First-principles data

monoclinic scandium aluminum indium nitride (Sc₃Al₂InN₆) (#8)
functional: DFT-LDA
remark: doubtful: it includes the strain energy of another functional's geometry
formation energy referenced to the Cm phases of ScInN₂ and ScAlN₂: 12.67 meV/atom

monoclinic scandium aluminum indium nitride (Sc₃AlIn₂N₆) (#8)
functional: HSE06 hybrid DFT
remark: doubtful: it includes the strain energy of another functional's geometry
formation energy referenced to the Cm phases of ScInN₂ and ScAlN₂: 39.39 meV/atom